DFT results

SiF4 (I-43m), at 8 GPa / HSE06+D3 / computed band gap Eg 10.46 eV
WInO4 (P21/c), -3.6% uniaxial strain along [100], other dimensions held / r2SCAN-L / near-Fermi-level density of states (DOS, window half-width ≈ 0.4 eV) 0.398 states/eV per atom
Hf2MoN3 (Immm) / GGA-PBEsol / frequency of the lowest Γ-point optical mode (negative values denote imaginary frequencies) -64.32 cm^-1
hcp argon / PBEsol+D3(BJ) / volume per atom 35.6 Å³/atom
Al2Se5 (C2/m), uniaxially strained by -2% along [010] / r2SCAN+rVV10 / volume per atom 24.7 Å³/atom
ordered Ba0.5Ca0.5Au (P4/mmm) / PET-OMat-S (machine-learned potential) (remark: without LO-TO splitting) / highest optical phonon frequency at Γ 164 cm^-1
YCoAl2 (Cmcm), at the lattice parameters of YCoIn2 / MACE-MPA-0 (machine-learned potential) (remark: without LO-TO splitting) / highest optical phonon frequency at Γ 230 cm^-1
HfTiRuN3 (I4mm), at the lattice parameters of HfTiNbN3 / HSE06 hybrid DFT / near-Fermi-level density of states (DOS, window half-width ≈ 0.2 eV) 0.176 states/eV per atom
MgCd3S2Se2 (R3m), biaxially strained by -2% in the (0001) plane / DFT-LDA / strain-induced change in total energy 6.768 meV atom⁻¹ / direction-averaged in-plane stress σip (positive for tension) -2.715 GPa
Be4CdTe5 (I-4m2), -0.8% uniaxial strain along [001] / GFN1-xTB (tight binding) / frequency of the lowest Γ-point optical mode (negative values denote imaginary frequencies) 47.15 cm^-1
Ni6BSn2 (Fm-3m) / r2SCAN meta-GGA / cell parameter a 7.550 angstrom / calculated density 9.266 g/cm^3 / mean nearest-neighbour distance 2.102 angstrom
ScZnCoGa (F-43m) / SevenNet-0 (machine-learned potential) / elastic modulus C11 90.88 GPa / elastic modulus C12 101.3 GPa / elastic modulus C44 14.46 GPa
WAu6Sn (P4/mmm) / PET-OMat-S (machine-learned potential) (remark: without LO-TO splitting) / highest optical phonon frequency at Γ 130 cm^-1
Cs2ThBr5I (I4mm) / r2SCAN+rVV10 (remark: doubtful: it includes the strain energy of another functional's geometry) / formation enthalpy -2.21 eV/atom
RbCs2TeF (P4/mmm) / HSE06 hybrid DFT / volume per atom 38.6 Å³/atom
BaSrHf2O6 (R3), under +1.5% shear between [0001] and [11-20] / GGA-PBEsol / frequency of the lowest Γ-point optical mode (negative values denote imaginary frequencies) 102.0 cm^-1 / ⟨ε∞⟩ 4.061 / n∞ (orientational average) 2.015
TiIrCu (Cmcm) / HSEsol+SOC / computed band gap Eg 0.00 eV
NbPt2 (I4/mmm) / PET-MAD-S 1.6 (machine-learned potential) / Voigt–Reuss–Hill shear modulus 41.63 GPa / Young's modulus (Voigt–Reuss–Hill average) 117.2 GPa / elastic modulus C11 232.7 GPa / elastic modulus C12 230.7 GPa / elastic modulus C13 156.2 GPa / elastic modulus C33 362.5 GPa
CaAl2Se4 (I422) / PET-OMat-S+D3(BJ) (machine-learned potential) / Voigt–Reuss–Hill shear modulus 22.71 GPa / Young's modulus (Voigt–Reuss–Hill average) 56.73 GPa / elastic modulus C11 50.54 GPa / elastic modulus C12 30.16 GPa / elastic modulus C13 18.69 GPa / elastic modulus C33 115.0 GPa
MgCd2Zn2Te5 (Imm2) / PET-OMat-S (machine-learned potential) / frequency of the lowest Γ-point optical mode (negative values denote imaginary frequencies) 31.15 cm^-1 / lattice thermal conductivity at 300 K, averaged over x, y and z 4.412 W/m-K / orientation-averaged phonon thermal conductivity at 300 K for isotopically pure material 4.502 W/m-K
Sc2Sn (P63/mmc) / GGA-PBEsol / frequency of the lowest Γ-point optical mode (negative values denote imaginary frequencies) 77.77 cm^-1
Pt5Ag3 (R-3m) / r2SCAN meta-GGA / computed band gap Eg 0.00 eV
Ta2NbVS8 (Pmm2) / rVV10 (remark: without LO-TO splitting) / highest optical phonon frequency at Γ 382 cm^-1
VMo2 (C2/m) / SevenNet-0 (machine-learned potential) / volume per atom 15.1 Å³/atom